{"compound": "bare W(110)", "system": "surface W atom (bonded to 10 W, and to Si of the adsorbate; level with the adsorbate-free surface's top heavy atom) beside intact adsorbed SiH2Cl2, coverage 0.88 per nm²", "method": "r²SCAN ΔSCF on r²SCAN+rVV10 geometries", "remark": "its lab check passed, but had no case like this; at best metastable, as a reacted form is lower", "core-level W 4f7/2 binding energy (from the Fermi level, calibrated to one measured line) [eV]": 31.20, "core-level W 4f7/2 binding-energy shift (relative to the substrate's own line) [eV]": -0.19, "initial-state part of the W 4f7/2 shift (relative to the substrate's own line) [eV]": -0.02, "final-state (screening) part of the W 4f7/2 shift (relative to the substrate's own line) [eV]": -0.17}